Computed values

crystal, space group, functional, remark, net magnetization [μB/atom]
O3PbS, "P21/m, No. 11", r2SCAN meta-GGA, -, 0.00
enargite-type Cu3PSe4, -, r2SCAN meta-GGA, -, 0.00
Cs6HTe2F, Fm-3m, r²SCAN+rVV10, -, 0.00
Bi2SrTe4, "R-3m, No. 166", r²SCAN+rVV10, -, 0.00
As4Pt2SrY3, "R3m, No. 160", r2SCAN meta-GGA, -, 0.00
HfPdS4, "P-3m1, No. 164", optB86b-vdW, -, 0.00
AgMo3Te3, "P63/m, No. 176", r²SCAN+rVV10, -, 0.00
P2RbS6Sb, "P21, No. 4", r²SCAN+rVV10, -, 0.00
BeNiSi3, "P3m1, No. 156", r2SCAN meta-GGA, -, 0.00
InNbO6Pb2, "Amm2, No. 38", HSE06 hybrid DFT, -, 0.00
AlTaTi2, "Fm-3m, No. 225", DFT (PBE), -, 0.00
O6P2Sr3Ti4, "P4/mbm, No. 127", r2SCAN meta-GGA, the magnetic order is undecided, 0.06